DFT results

ZrCuIn (P63mc)
functional: WC
enthalpy of formation: -0.24 eV atom⁻¹

RaPdBr6 (R-3m)
functional: PBEsol
enthalpy of formation: -1.11 eV atom⁻¹

Ag5BrI4 (I4/mmm)
functional: r2SCAN
enthalpy of formation: -0.42 eV atom⁻¹

RbNaCdSnS4 (I-4)
functional: SCAN
enthalpy of formation: -0.98 eV atom⁻¹

VPtS3Te (P3m1)
functional: r2SCAN-L
remark: doubtful: it includes the strain energy of another functional's geometry
enthalpy of formation: -0.58 eV atom⁻¹

Zr2CuZn6 (P6/mmm)
functional: rev-vdW-DF2
remark: doubtful: it includes the strain energy of another functional's geometry
enthalpy of formation: -0.17 eV atom⁻¹

LiSr2AgO4 (P4/mmm)
functional: HSE06
enthalpy of formation: -1.78 eV atom⁻¹

NaLa2TlTe4 (P2/m)
functional: r2SCAN
enthalpy of formation: -1.50 eV atom⁻¹

Ca6Se3O2 (C2/m)
functional: LDA
remark: doubtful: it includes the strain energy of another functional's geometry
enthalpy of formation: -2.14 eV atom⁻¹

VW (Pm-3m)
functional: r2SCAN
enthalpy of formation: -0.08 eV atom⁻¹

RbBiSTe (R3m)
functional: LDA
enthalpy of formation: -0.81 eV atom⁻¹

InAlS3 (R32)
functional: PET-OMAD-S (machine-learned potential)
enthalpy of formation: -0.81 eV atom⁻¹

MgCdHgCuO4 (Cm)
functional: HSE06
remark: doubtful: it includes the strain energy of another functional's geometry
enthalpy of formation: -1.06 eV atom⁻¹

LaS2 (C2/m)
functional: r2SCAN
enthalpy of formation: -2.13 eV atom⁻¹
lab value: LaS2 (phase not stated): formation enthalpy -156.7 kcal/mol (298 K)

CaMg2AsP (P3m1), 3 + 3 superlattice
functional: PBEsol
enthalpy of formation: -0.95 eV atom⁻¹

Mo3Ag (Immm)
functional: SG4
enthalpy of formation: 0.44 eV atom⁻¹

SrZn4Si3 (P4/mmm)
functional: HSE06
remark: doubtful: it includes the strain energy of another functional's geometry
enthalpy of formation: -0.16 eV atom⁻¹

Na5H3F2 (C2/m)
functional: rev-vdW-DF2
enthalpy of formation: -1.20 eV atom⁻¹

CdHg4Zn3Te8 (P3m1)
functional: OFR2
enthalpy of formation: -0.30 eV atom⁻¹

AgAuSn (R-3m)
functional: HSE06
remark: doubtful: it includes the strain energy of another functional's geometry
enthalpy of formation: -0.03 eV atom⁻¹

Sn4ZnSe5 (I4)
functional: LDA
enthalpy of formation: -0.41 eV atom⁻¹

VMn2Al (Fm-3m)
functional: BLYP
remark: doubtful: it includes the strain energy of another functional's geometry
enthalpy of formation: -0.28 eV atom⁻¹

SrCa2Zn2Ga2 (R-3m)
functional: AM05
remark: doubtful: it includes the strain energy of another functional's geometry
enthalpy of formation: -0.34 eV atom⁻¹

AlSnSe2 (I4/mcm)
functional: TM
enthalpy of formation: -0.59 eV atom⁻¹